Task: estimate the rev-vdW-DF2 result for SiH3N(C(CH3)(NCH(CH3)2))(CH(CH3)2)* → iPr-amd* + SiH3* on Ni/Si-terminated NiSi(010) (axes b < a < c) (iPr-amd: N,N'-diisopropylacetamidinate) (remark: this method missed its lab check; a lower, chelated state may have been missed; the surface itself rearranges; the barrier may be too low, as DFT didn't follow the whole path).
Answer: activation energy from the adsorbed reactant 0.94 eV